DFT results

## RuCo<sub>2</sub>Ni<sub>2</sub>Al<sub>5</sub> (space group No. 38)
DFT-HSE06 results
remark: doubtful: it includes the strain energy of another functional's geometry
ΔH<sub>f</sub>: -0.70 eV per atom

## delafossite ScAgO2 (space group R-3m), (11-20) surface, 9.6 Å film
DFT-r2SCAN results
electron affinity χ: 2.44 eV

## Co4PtNiAl2 (space group C2/m), neutral Co-on-Al antisite, 32-atom cell, from the pure elements
DFT-HSE06 results
remark: doubtful: it includes the strain energy of another functional's geometry
formation enthalpy: 0.61 eV

## Mg<sub>5</sub>STe<sub>4</sub> (space group No. 119), (100) surface, 6.7-Å-thick slab
optB86b-vdW results
remark: doubtful: it includes the strain energy of another functional's geometry
specific surface energy: 0.51 J/m^2

## Nb2VC2 (space group P4/mbm)
DFT-HSE06 results
compression modulus: 302 GPa

## Nb<sub>6</sub>WRh (space group No. 200), neutral tungsten vacancy, simulation box of 32 atoms
DFT-r2SCAN results
electronic DOS in a window of about ±0.4 eV centered on the Fermi energy: 0.996 states/eV per atom

## MnB2SnO6 (space group R-3), neutral H interstitial, 40-atom cell
r2SCAN+rVV10 results
net spin magnetization integrated over the cell: 19 Bohr magnetons
maximum atom-resolved spin moment: 4.388 Bohr magnetons

## Ta<sub>2</sub>Co<sub>3</sub> (space group No. 43)
EAM (force field) results
remark: doubtful: it relaxed to a cell whose proportions differ from the given one's by over 8%
atomic volume: 13.4 Å3/atom

## La<sub>2</sub>Ni<sub>4</sub>P<sub>3</sub> (space group No. 119)
N12 results
remark: doubtful: it includes the strain energy of another functional's geometry
ΔH<sub>f</sub>: -1.08 eV per atom

## HfZr<sub>4</sub>N<sub>5</sub> (space group No. 139)
PET-OMat-S (machine-learned potential) results
second-order elastic constant C<sub>44</sub>: 100.7 GPa
Poisson's ratio ν<sub>H</sub> in the Hill approximation: 0.272

## YRu<sub>6</sub>P<sub>4</sub> (space group No. 187)
HSEsol results
remark: doubtful: the average over energy may be far from the value at the Fermi level itself, and can even change the other way
electronic DOS in a window of about ±0.4 eV centered on the Fermi energy: 0.311 states/eV per atom

## HfSiC<sub>2</sub> (space group No. 115), phosphorus-for-silicon substitution, 1 out of 8
vdW-DF3-opt1 results
energy of substitution: 1.03 eV

## MgZrO<sub>3</sub> (space group No. 148)
r2SCAN+D3(BJ)-ATM results
calculated band-gap energy: 5.10 eV

## Ba<sub>3</sub>Ag<sub>2</sub>Sn<sub>2</sub>, slab cut parallel to the (001) plane, ≈8-Å-thick layer with the outermost Sn substituted by Si, indices in the ordered crystal's lattice basis
rev-vdW-DF2 results
electron work function: 2.59 eV

## Ga3Al5As8 (space group Cm), neutral Al vacancy (site 2 of 4), 32-atom cell
DFT-r2SCAN results
remark: doubtful: the moment doesn't fit the electron count, so bands are partly filled on this k-mesh
net spin magnetization integrated over the cell: 1.369 Bohr magnetons
maximum atom-resolved spin moment: 0.228 Bohr magnetons

## Ba2Sr7 (space group P-31m), neutral H interstitial, 27-atom cell
DFT-HSE06 results
remark: doubtful: the cells may be in different spin or electronic states, so their differences needn't come from the stated change
net spin magnetization integrated over the cell: 1 Bohr magnetons
maximum atom-resolved spin moment: 0.122 Bohr magnetons